Computed values

MgNi4Ga3 (space group R-3m) / DFT (r2SCAN) / density of states within about 0.2 eV of the Fermi level: 0.421 states/eV per atom
Cr4AgHgSe8 (space group F-43m), parallel spins / DFT (LDA) / net moment: 0.79 μB/atom
Mn2HgS2Te (space group Imm2) / HLE16 (remark: not the ground state) / largest spin moment on one atom: 4.553 μB
PuAl2 (space group Fd-3m) / DFT (PBEsol) (remark: not the ground state) / bulk modulus: 80 GPa
ordered Ga0.8Al0.2P (space group R3m), +0.8% (0001) biaxial strain / PET-OMAD-S+D3(BJ) (machine-learned potential) / energy relative to the unstrained cell: 1.463 meV/atom / mean in-plane stress, positive in tension: 1.454 GPa
CoPt3 (space group P4/nmm), cell parameters taken from CoMn3 / hybrid DFT (HSE06) / theoretical band gap: 0.00 eV
SrNb2Se6 (space group P-31m) / BLYP (remark: doubtful) / mean electron mass: 1.15 m_e
TaPd (space group P4/nmm) / DFT (PBEsol) / elastic constant C13: 178.1 GPa / elastic constant C33: 312.1 GPa / elastic constant C44: 122.4 GPa / Poisson's ratio (Hill average): 0.361